Computed values

crystal, symmetry, method, result
Ti6AgAu, Pm-3, PET-MAD-S 1.6 (machine-learned potential), incompressibility 125 GPa
Au2AgSn2, P3m1, PET-OMat-S (machine-learned potential), heat of formation -0.09 eV atom⁻¹
RbAgSe, P4/nmm, GGA-PBEsol, wavenumber of the lowest-lying optical phonon at the Brillouin zone centre (negative if imaginary) 28.19 1/cm
Al4PAs2Sb, I-4, GFN1-xTB (tight binding), cell volume per atom 22.3 Å3/atom